UCo4B [P6/mmm], (11-20) surface; r2SCAN meta-GGA; γ_surf 2.35 J m⁻²
lithium strontium hafnium selenide (Li2Sr2HfSe5) [C2/m], (1 0 -1)-oriented surface; r2SCAN meta-GGA; γ_surf 0.32 J m⁻²
Ti3NiSi3 [C2/m], (20-1) surface, no spin; r2SCAN meta-GGA; γ_surf 1.97 J m⁻²
CaGeO3 (calcium metagermanate) [P-1], (0 0 1)-oriented surface; r2SCAN meta-GGA; γ_surf 0.49 J m⁻²